Computed values

We ran PBEsol on ScGa2In3N6 [#12] (+1% uniaxial strain along [001]) and found that its mean atomic volume is 11.4 Å³ per atom. We ran GFN1-xTB (tight binding) on Ga4PAs2Sb [Amm2] (-1% uniaxial strain along [010]) and found that its E_strained − E_unstrained is 0.633 meV per atom and its uniaxial stress (tension positive) is -0.824 GPa. We ran PBEsol on Hf2TiO6 [#164] and found that its directionally averaged hole effective mass (harmonic mean) is 0.692 m₀. When ZrHfSiGe [Pmm2] (on the lattice of ZrTiSiGe) is calculated with PBE, the N(E) within ~0.2 eV of EF is 0.399 states/eV per atom. We ran PBE on a two-dimensional (2D) nanosheet of ordered In0.5Ga0.5S (remark: doubtful) and found that its electron affinity is 4.44 eV. When AuInCl4 [#12] is calculated with PBEsol+D3(BJ), the me* is 0.45 m₀. We ran PBEsol on Sr2AgO6I [#225] and found that its frequency of the lowest Γ-point optical mode (negative values denote imaginary frequencies) is -180.3 cm⁻¹. We ran PBE on CdZn3O4 [Pm] (-1.5% biaxial strain in the (001) plane) and found that its mean atomic volume is 13.3 Å³ per atom. We ran PET-OMat-S+D3(BJ) (machine-learned potential) on HfVCl8 [#3] and found that its compression modulus is 12 GPa. When PtPd3Ge2Si2 [#6] (at 6 GPa) is calculated with LAK, the N(E) within ~0.2 eV of EF is 0.222 states/eV per atom. We ran PBEsol on ordered Ge0.75Sn0.25O2 [#71] and found that its mean atomic volume is 10.1 Å³ per atom. When GaAl2N3 [#156] (P3m1 order with 33% unlike pairs) is calculated with MACE-MPA-0+D3(BJ) (machine-learned potential), the total energy with respect to the P3m1 configuration with 17% unlike-atom pairs is 1.697 meV per atom. We ran PBEsol on NbTi3Si4 [#6] and found that its ΔEf is -0.81 eV per atom. We ran r2SCAN on half-Heusler ScPdSb [F-43m] and found that its C44 is 60.58 GPa, its polycrystalline Poisson's ratio ν (Hill average) is 0.298, its longitudinal wave velocity of the polycrystalline aggregate is 4.994 km/s, its shear sound speed (polycrystalline) is 2.680 km/s and its elastic Debye temperature θD is 321.4 K. We ran PET-OMAD-S (machine-learned potential) on CsPbI2Br [#47] (started as Pmmm) and found that its ΔEf is -1.20 eV per atom. We ran SCAN on KGaOSe [#25] and found that its N(E) within ~0.2 eV of EF is 0.159 states/eV per atom and its Fermi velocity averaged over the Fermi surface is 3.890 10⁵ m/s. As measured, InN (P63mc) has a formation enthalpy of -4.2 kcal/mol (298 K). We ran PET-OMAD-S (machine-learned potential) on InN [#194] and found that its ΔEf is 0.40 eV per atom. When In3As2Sb [#44] is calculated with MACE-MPA-0 (machine-learned potential), the mean atomic volume is 31.8 Å³ per atom. We ran PBEsol on ordered W0.75Mo0.25O3 [#107] (+0.75% biaxial strain in the (100) plane) and found that its unit-cell edge length c is 7.936 Å, its ρ_calc is 6.166 g/cm^3, its average nearest-neighbour interatomic distance is 1.828 Å, its shortest Mo nearest-neighbour distance is 1.732 Å, its distance from molybdenum to the furthest atom in its first coordination sphere is 1.910 Å and its ε⊥ (normal to the (100) plane) is -0.114 %. Experimentally, Ag (Fm-3m) has a C44 of 46 GPa (single crystal, 300 K). When face-centered cubic Ag is calculated with PBEsol, the C44 is 53.74 GPa. When TiSi6C7 [#160] is calculated with PET-OMat-S (machine-learned potential), the mean atomic volume is 10.9 Å³ per atom. When C15 HfZn2 [#227] is calculated with SevenNet-l3i5 (machine-learned potential), the ΔEf is -0.23 eV per atom. When ordered PbS0.5Se0.5 [#166] is calculated with LDA, the arithmetic mean of the Voigt and Reuss shear moduli is 35.60 GPa, the Young's modulus (Voigt–Reuss–Hill average) is 89.64 GPa, the polycrystalline Poisson's ratio ν (Hill average) is 0.259, the longitudinal wave velocity of the polycrystalline aggregate is 3.594 km/s, the shear sound speed (polycrystalline) is 2.050 km/s and the elastic Debye temperature θD is 229.7 K. When YSc2InN4 [I4/mmm] (-3% uniaxial strain along [110]) is calculated with PBE, the mean atomic volume is 12.6 Å³ per atom. When ordered GdGe0.5Si1.5 [#62] is calculated with PBE+U, the largest single-site spin moment (m_max) is 6.910 Bohr magnetons. We ran PBEsol on a sheet of GaSe (+1.6% uniaxial strain along a shortest lattice vector) and found that its frequency of the lowest Γ-point optical mode (negative values denote imaginary frequencies) is 53.08 cm⁻¹. When Y2O3 [P6/mmm] (started as P321) is calculated with SevenNet-0 (machine-learned potential), the total-energy difference E − E_P-3m1 is 168.3 meV per atom. When B2NSb [#156] is calculated with PBE, the N(EF) is 0.241 states/eV per atom and the Fermi velocity averaged over the Fermi surface is 3.915 10⁵ m/s. When TaW2MoS8 [Pmm2] is calculated with rVV10, the calculated bandgap energy is 0.00 eV. When CrMoN2 [#194] (+1.2% biaxial strain in the (0001) plane) is calculated with PBEsol, the a is 2.772 Å, the unit-cell edge length c is 10.79 Å, the ρ_calc is 8.142 g/cm^3, the average nearest-neighbour interatomic distance is 2.060 Å, the shortest N nearest-neighbour distance is 2.025 Å and the distance from nitrogen to the furthest atom in its first coordination sphere is 2.164 Å. We ran GFN1-xTB (tight binding) on InAl5P6 [#156] and found that its mean atomic volume is 22.3 Å³ per atom. We ran revPBE on ordered Ga1.5In0.5O3 [#146] and found that its ΔEf is -1.56 eV per atom.